Computed values

BEEF-vdW predicts that a neutral Si interstitial in Hf2ZrNi4Si4 (C2/m) (33-atom cell) has a D(E) averaged from about 0.4 eV below to about 0.4 eV above E$_F$ of 0.410 states/eV per atom.

MS-B86bl predicts that neutral V$_{\mathrm{O}}$ (site 4 of 4) in NaMnO$_4$ (P2$_1$/c) (24 atoms per supercell, pure elements as reference) (remark: doubtful: it includes the strain energy of another functional's geometry) has a formation energy E$_f$ of 0.9 eV.